First-principles data

tetragonal AuPbTeF (space group #129) by BEEF-vdW => C33 56.09 GPa, C44 17.79 GPa, ν (Hill average) 0.347, aggregate compressional wave velocity VP 2.723 km/s, transverse sound velocity vt of the polycrystalline aggregate 1.319 km/s, ΘD (elastic) 153.7 K
tetragonal ordered TaNiAl0.5In0.5 (space group #115), fixed Ta2Pt2AlIn cell by HSE06 => C33 169.9 GPa, C44 62.33 GPa, ν (Hill average) 0.194, aggregate compressional wave velocity VP 4.337 km/s, transverse sound velocity vt of the polycrystalline aggregate 2.672 km/s, ΘD (elastic) 328.5 K
tetragonal YPt3Ge (space group #99) by HSE06 => C33 209.8 GPa, C44 38.83 GPa, ν (Hill average) 0.318, aggregate compressional wave velocity VP 3.960 km/s, transverse sound velocity vt of the polycrystalline aggregate 2.044 km/s, ΘD (elastic) 257.4 K
tetragonal Sr2ZrAu3Sb4 (space group #115), fixed Sr2ZrPd3Sb4 cell by PBEsol => C33 142.4 GPa, C44 16.52 GPa, ν (Hill average) 0.427
rhombohedral BaSrSbCl (space group #160) by rev-vdW-DF2 => C33 25.55 GPa, C44 15.97 GPa, ν (Hill average) 0.271, aggregate compressional wave velocity VP 3.107 km/s, transverse sound velocity vt of the polycrystalline aggregate 1.741 km/s, ΘD (elastic) 172.0 K
tetragonal Nb4MnCrB4 (space group #83) by PBEsol => C33 491.7 GPa, C44 229.6 GPa, ν (Hill average) 0.215, aggregate compressional wave velocity VP 8.351 km/s, transverse sound velocity vt of the polycrystalline aggregate 5.032 km/s, ΘD (elastic) 742.5 K
hexagonal ordered La2In0.5Ga0.5N (space group #187), fixed Sc4InGaN2 cell by PBEsol => C33 348.1 GPa, C44 36.33 GPa, ν (Hill average) 0.457, aggregate compressional wave velocity VP 4.749 km/s, transverse sound velocity vt of the polycrystalline aggregate 1.330 km/s, ΘD (elastic) 179.0 K
BaAu2 (space group P6/mmm) by r2SCAN => C33 52.46 GPa, C44 20.85 GPa, ν (Hill average) 0.341, aggregate compressional wave velocity VP 2.693 km/s, transverse sound velocity vt of the polycrystalline aggregate 1.324 km/s, ΘD (elastic) 145.2 K
tetragonal ordered ScCuGe0.5Si0.5Sb (space group #115) by PBEsol => C33 116.2 GPa, C44 54.22 GPa, ν (Hill average) 0.279, aggregate compressional wave velocity VP 4.861 km/s, transverse sound velocity vt of the polycrystalline aggregate 2.692 km/s, ΘD (elastic) 342.5 K
NaPbLaBr6 (space group P3) by PBEsol => C33 49.37 GPa, C44 21.79 GPa, ν (Hill average) 0.311, aggregate compressional wave velocity VP 3.157 km/s, transverse sound velocity vt of the polycrystalline aggregate 1.653 km/s, ΘD (elastic) 181.2 K
NaHf2N3 (space group P-3m1) by BEEF-vdW => C33 215.1 GPa, C44 51.90 GPa, ν (Hill average) 0.238, aggregate compressional wave velocity VP 5.321 km/s, transverse sound velocity vt of the polycrystalline aggregate 3.119 km/s, ΘD (elastic) 440.5 K
tetragonal zinc aluminate (space group #111), fixed CdAl2O4 cell by PBEsol => C33 131.3 GPa, C44 46.98 GPa, ν (Hill average) 0.259